First-principles data

Formula & Symmetry & System & Method & Remark & Result \\
\hline
Ag$_{5}$CuSn$_{2}$ & P2$_{1}$/m & - & GGA-PBE & - & computed band gap 0.00 eV \\
HfZrO$_{4}$ (HZO) & P2$_{1}$/m & - & HSE06@PBE & - & computed smallest direct gap 6.310 eV \\
Pt$_{3}$CuAl$_{4}$ & R3 & - & EAM (force field) & without LO-TO splitting & highest zone-center phonon 313 cm⁻¹ \\
Al6Se5S & - & sheet, +1% biaxial strain in its plane & HSEsol & - & ionization energy 6.48 eV \\